First-principles data

| formula | system | functional | remark | result |
|---|---|---|---|---|
| gaseous ReBr⁺ | sextet, cation of: rhenium monobromide | ωB97X-D3(BJ) | - | zero-point energy 0.020 eV; harmonic wavenumber 320 cm-1 |
| short-circuited Ti/wz-Al0.67Sc0.33N/Ti heterostructure with all layers (0001)-oriented | 8 cation planes thick, ordered alloy with zigzag chains of the rarer cation, hcp Ti strained to fit the film, single domain | RPBE on r²SCAN+rVV10 geometries | the same calculation in HSE06 missed its lab check; an electrode reconstructed; an interface reacted | electron barrier (interface that the polarization points away from) 0.75 eV; electron barrier (interface that the polarization points toward) 0.98 eV; hole barrier (interface that the polarization points away from) 2.14 eV; hole barrier (interface that the polarization points toward) 1.92 eV |
| an adlayer of CH3 on Si-terminated CoSi2(111) | 1.12 nm² cell | r²SCAN+rVV10//rev-vdW-DF2 | not checked against measurements; at best metastable in rev-vdW-DF2; a forced packing, past saturation | mean adsorption energy per adsorbate (negative if bound) (12.6 per nm²) -1.38 eV |
| gas-phase dissociation InMe3(NH3) → InMe3 + NH3 | - | r²SCAN-D4//ωB97X-D3(BJ) | not checked against measurements | bond dissociation energy at 0 K 0.65 eV |